strontium lanthanum platinum oxide (Sr2LaPtO6) in P2_1/c, (0 1 0) slab, top layer O, then O and Sr by r2SCAN meta-GGA => shift of the outer O atoms toward the vacuum, relative to the slab midplane -0.62 Å